DFT results

Fe2Mn3Ni in C2/m by PBEsol (remark: not the ground state; doubtful; without LO-TO splitting) => top zone-centre optical mode 291 cm-1
tetragonal HgSiN2 in I-42d by PET-OMAD-S (machine-learned potential) (remark: without LO-TO splitting) => top zone-centre optical mode 887 cm-1
Al2ZnGeO6 in R3, on the lattice of Sc2ZnGeO6 by r²SCAN (remark: without LO-TO splitting) => top zone-centre optical mode 600 cm-1
trigonal Al2Mg2S3Te2 in P-3m1, pressurized to 4.5 GPa by vdW-DF-cx (remark: without LO-TO splitting) => top zone-centre optical mode 585 cm-1